DFT results

TiTaO3 in P1 was studied in r2SCAN+U, where its magnetization M equals 0.01 μ_B/atom. YSn2O3F in Imm2 was studied in r2SCAN+rVV10, where its magnetization M equals 0.00 μ_B/atom. FeAl2Ge in P63/mmc was studied in r2SCAN meta-GGA (remark: the magnetic order is undecided), where its magnetization M equals 0.03 μ_B/atom. LaAuSe in Pnma was studied in r2SCAN+rVV10, where its magnetization M equals 0.00 μ_B/atom. ScTiCoPd5 in P4/mmm was studied in r2SCAN meta-GGA, where its magnetization M equals 0.17 μ_B/atom. Ca3Hf2Ge in Pc was studied in r2SCAN meta-GGA, where its magnetization M equals 0.01 μ_B/atom. Within r2SCAN meta-GGA, Hf4Nb2Fe7 in R-3m is found to have a magnetization M of 0.94 μ_B/atom. Within r2SCAN meta-GGA, V9In2Bi in P-3c1 is found to have a magnetization M of 0.00 μ_B/atom.